initially adsorbate-free p(2×2) asymmetric-dimer Si(100) slab with Cl added at an areal density of 10.2 nm⁻², one impact of a neutral 15 eV Ar atom, impinging normally, impact parameters 1.55 Å (Cl, 0.7 Å below the top) and 1.81 Å (Cl, 1.9 Å below the top), slab 0 K by r2SCAN molecular dynamics (remark: not checked against measurements; the total energy wasn't well conserved; one trajectory, not a mean) -> kinetic energy of the reflected Ar 0.81 eV, share of its energy that the reflected Ar keeps 5.4 %